crystal; case; functional; remark; quadrupole coupling C_Q of ¹⁷O [MHz]
InGaZnO₄ in a low-density amorphous state at 4.75 g/cm³; "O atom (bonded to 2 In and 1 Zn; 3.20 Å from the defect) at interstitial H (charge -1; as a hydroxyl; nearest metals Ga at 2.3 Å, Zn at 2.4 Å, In at 2.6 Å, Zn at 2.9 Å and In at 3.0 Å)"; LAK on r²SCAN geometries; "such values missed their lab check; a learned potential made the glass; metals trap two of the electrons, and in HSE06 such forms are almost never as stable as charge +1"; 4.87